Simulation summary

HSE06 ΔSCF on r2SCAN+rVV10 geometries run on α-cristobalite SiO2(101) with 4.9 single silanols per nm², surface O atom (bonded to Si, and to Hf of the adsorbate; 0.3 Å below the adsorbate-free surface's top heavy atom) beside the adsorbed product of the step O-HfCl3* + H2Se → O-HfCl2(SeH)* + HCl (earlier: HfCl4 binds at O-H and loses Cl as HCl), coverage 0.61 per nm² (remark: its lab check passed, but had no case like this; the product may have lower forms) finished: O 1s core-level binding energy (CLBE, from the surface's pre-adsorption vacuum level, aligned to one measured peak) = 537.14 eV, O 1s core-level shift with respect to the substrate line = -0.81 eV
PBEsol ΔSCF on r2SCAN+rVV10 geometries run on hydroxylated monoclinic HfO2(-111), with 2.3 terminal OH and 2.3 bridging OH per nm², surface O atom (bonded to Hf, and to Hf of the adsorbate; accepting an H bond from O; level with the adsorbate-free surface's top heavy atom) beside the adsorbed product of the step O-H* + Hf(NEtMe)4 → O-Hf(NEtMe)3* + HNEtMe, coverage 0.76 per nm² (remark: its lab check passed, but had no case like this; the product may have lower forms) finished: O 1s core-level binding energy (CLBE, from the surface's pre-adsorption vacuum level, aligned to one measured peak) = 535.09 eV, O 1s core-level shift with respect to the substrate line = -0.26 eV